DFT results

formula	symmetry	case	method	remark	result
wurtzite gallium(III) nitride	#186	Co on the Ga site, charge -1, 3 unpaired electrons, no free-carrier scattering, averaged over directions	HSE06 (partly with r²SCAN force constants) + T-matrix and Boltzmann transport	the same calculation in r2SCAN missed its lab check on dopants that give free carriers; the defect's scattering is probably a little low; leaves out scattering by the defect's spin or reorientation	threshold defect concentration (lowering the lattice thermal conductivity at 300 K by 10%) 5e+19 cm⁻³; threshold defect concentration (lowering the lattice thermal conductivity at 300 K by 50%) 7.2e+20 cm⁻³
4H-silicon carbide	-	Mg on the C site, 4H polytype, quasi-cubic (k) C site, charge +2, 2 unpaired electrons, Mg relaxed off the site, no free-carrier scattering, averaged over directions	r²SCAN + T-matrix and Boltzmann transport	this method missed its lab check on dopants that give free carriers; the defect's scattering is probably a little low; leaves out scattering by the defect's spin or reorientation; may not be converged in the phonon mesh	threshold defect concentration (lowering the lattice thermal conductivity at 300 K by 10%) 2.5e+18 cm⁻³; threshold defect concentration (lowering the lattice thermal conductivity at 300 K by 50%) 4.3e+19 cm⁻³
ZnInGaO4 (indium gallium zinc oxide)	#160	Sb on the In site, ordered model, charge +2, no free-carrier scattering, averaged over directions	HSE06 (partly with r²SCAN force constants) + T-matrix and Boltzmann transport	the same calculation in r2SCAN missed its lab check on dopants that give free carriers; the defect's scattering is probably a little low; the real, disordered material conducts heat much less well	threshold defect concentration (lowering the lattice thermal conductivity at 300 K by 10%) 1.1e+20 cm⁻³
diamond cubic silicon	-	F interstitial defect, charge -1, no free-carrier scattering	PBEsol (partly with r²SCAN force constants) + T-matrix and Boltzmann transport	the same calculation in r2SCAN missed its lab check on dopants that give free carriers	threshold defect concentration (lowering the lattice thermal conductivity at 300 K by 10%) 1.3e+19 cm⁻³; threshold defect concentration (lowering the lattice thermal conductivity at 300 K by 50%) 3.5e+20 cm⁻³
w-aluminum nitride	-	Ge on the Al site, charge -1, no free-carrier scattering, averaged over directions	HSE06 (partly with r²SCAN force constants) + T-matrix and Boltzmann transport	the same calculation in r2SCAN missed its lab check on dopants that give free carriers; the defect's scattering is probably a little low	threshold defect concentration (lowering the lattice thermal conductivity at 300 K by 10%) 2e+18 cm⁻³; threshold defect concentration (lowering the lattice thermal conductivity at 300 K by 50%) 3.4e+19 cm⁻³
wurtzite zinc(II) oxide	#186	As on the Zn site, charge +3, no free-carrier scattering, averaged over directions	PBEsol (partly with r²SCAN force constants) + T-matrix and Boltzmann transport	the same calculation in r2SCAN missed its lab check on dopants that give free carriers; the defect's scattering is probably a little low	threshold defect concentration (lowering the lattice thermal conductivity at 300 K by 10%) 8.4e+18 cm⁻³; threshold defect concentration (lowering the lattice thermal conductivity at 300 K by 50%) 1.4e+20 cm⁻³
monoclinic gallium(III) oxide	-	C on the Ga site, tetrahedral Ga site, charge +1, C relaxed off the site, no free-carrier scattering, averaged over directions	HSE06 (partly with r²SCAN force constants) + T-matrix and Boltzmann transport	the same calculation in r2SCAN missed its lab check on dopants that give free carriers; the defect's scattering is probably a little low	threshold defect concentration (lowering the lattice thermal conductivity at 300 K by 10%) 4.2e+19 cm⁻³; threshold defect concentration (lowering the lattice thermal conductivity at 300 K by 50%) 6.9e+20 cm⁻³
rutile stannic oxide	#136	Si on the Sn site, neutral, averaged over directions	PBEsol (partly with r²SCAN force constants) + T-matrix and Boltzmann transport	the same calculation in r2SCAN missed its lab check	threshold defect concentration (lowering the lattice thermal conductivity at 300 K by 10%) 4.6e+19 cm⁻³; threshold defect concentration (lowering the lattice thermal conductivity at 300 K by 50%) 7e+20 cm⁻³
zinc-blende InP	F-43m	interstitial F, charge -1, no free-carrier scattering	r²SCAN + T-matrix and Boltzmann transport	this method missed its lab check on dopants that give free carriers; the defect's scattering is probably a little low	threshold defect concentration (lowering the lattice thermal conductivity at 300 K by 10%) 9.1e+18 cm⁻³; threshold defect concentration (lowering the lattice thermal conductivity at 300 K by 50%) 1.3e+20 cm⁻³
sapphire (aluminum oxide)	-	C on the O site, charge -2, no free-carrier scattering, averaged over directions	r²SCAN + T-matrix and Boltzmann transport	this method missed its lab check on dopants that give free carriers; the defect's scattering is probably a little low; the change in the bonds probably reaches beyond the atoms calculated	threshold defect concentration (lowering the lattice thermal conductivity at 300 K by 10%) 6.5e+19 cm⁻³
germanium-I	-	substitutional Pt dopant, neutral	HSE06 (partly with r²SCAN force constants) + T-matrix and Boltzmann transport	the same calculation in r2SCAN missed its lab check; rough, as its electronic state depends on the k-points; rough, as an atom is too loosely held to be harmonic; the force constants are rough	threshold defect concentration (lowering the lattice thermal conductivity at 300 K by 10%) 5.1e+17 cm⁻³; threshold defect concentration (lowering the lattice thermal conductivity at 300 K by 50%) 1.9e+19 cm⁻³
zinc-blende GaP	F-43m	H on P's site, neutral, H relaxed off the site, like an interstitial beside a vacancy	HSE06 (partly with r²SCAN force constants) + T-matrix and Boltzmann transport	the same calculation in r2SCAN missed its lab check	threshold defect concentration (lowering the lattice thermal conductivity at 300 K by 10%) 1.2e+18 cm⁻³; threshold defect concentration (lowering the lattice thermal conductivity at 300 K by 50%) 2.2e+19 cm⁻³
wurtzite beryllia	#186	As on the O site, charge -1, no free-carrier scattering, averaged over directions	r²SCAN + T-matrix and Boltzmann transport	this method missed its lab check on dopants that give free carriers; the defect's scattering is probably a little low; the change in the bonds probably reaches beyond the atoms calculated	threshold defect concentration (lowering the lattice thermal conductivity at 300 K by 10%) 4.7e+18 cm⁻³; threshold defect concentration (lowering the lattice thermal conductivity at 300 K by 50%) 5.4e+19 cm⁻³
MgO (magnesia)	#225	Br on the O site, charge +1, no free-carrier scattering	PBEsol (partly with r²SCAN force constants) + T-matrix and Boltzmann transport	the same calculation in r2SCAN missed its lab check on dopants that give free carriers; the defect's scattering is probably a little low	threshold defect concentration (lowering the lattice thermal conductivity at 300 K by 10%) 1.9e+19 cm⁻³; threshold defect concentration (lowering the lattice thermal conductivity at 300 K by 50%) 3.1e+20 cm⁻³
zinc-blende boron nitride	-	Ni on the B site, neutral, 3 unpaired electrons	HSE06 (partly with r²SCAN force constants) + T-matrix and Boltzmann transport	the same calculation in r2SCAN missed its lab check; leaves out scattering by the defect's spin or reorientation; from a small supercell, whose images affect the defect strongly	threshold defect concentration (lowering the lattice thermal conductivity at 300 K by 10%) 3.2e+18 cm⁻³; threshold defect concentration (lowering the lattice thermal conductivity at 300 K by 50%) 6.7e+19 cm⁻³
C	Fd-3m	interstitial Al, charge -1, no free-carrier scattering	r²SCAN + T-matrix and Boltzmann transport	this method missed its lab check on dopants that give free carriers	threshold defect concentration (lowering the lattice thermal conductivity at 300 K by 10%) 1e+18 cm⁻³; threshold defect concentration (lowering the lattice thermal conductivity at 300 K by 50%) 1.4e+19 cm⁻³
zinc-blende gallium(III) arsenide	#216	W interstitial defect, neutral	HSE06 (partly with r²SCAN force constants) + T-matrix and Boltzmann transport	the same calculation in r2SCAN missed its lab check; from a small supercell, whose images affect the defect strongly	threshold defect concentration (lowering the lattice thermal conductivity at 300 K by 10%) 3.9e+18 cm⁻³; threshold defect concentration (lowering the lattice thermal conductivity at 300 K by 50%) 5.9e+19 cm⁻³
c-indium(III) oxide	-	vanadium on the In site, C2-symmetric In site, charge +2, no free-carrier scattering	r²SCAN + T-matrix and Boltzmann transport	this method missed its lab check on dopants that give free carriers; the defect's scattering is probably a little low	threshold defect concentration (lowering the lattice thermal conductivity at 300 K by 10%) 5.2e+19 cm⁻³
sphalerite zinc(II) selenide	-	Sn on the Zn site, charge +2, no free-carrier scattering	r²SCAN + T-matrix and Boltzmann transport	this method missed its lab check on dopants that give free carriers; the defect's scattering is probably a little low; the change in the bonds probably reaches beyond the atoms calculated	threshold defect concentration (lowering the lattice thermal conductivity at 300 K by 10%) 3.9e+19 cm⁻³; threshold defect concentration (lowering the lattice thermal conductivity at 300 K by 50%) 6e+20 cm⁻³
zinc-blende GeSi	-	N interstitial defect, ordered model, charge -1, no free-carrier scattering	r²SCAN + T-matrix and Boltzmann transport	this method missed its lab check on dopants that give free carriers; the real, disordered material conducts heat much less well	threshold defect concentration (lowering the lattice thermal conductivity at 300 K by 10%) 3.9e+18 cm⁻³; threshold defect concentration (lowering the lattice thermal conductivity at 300 K by 50%) 5.7e+19 cm⁻³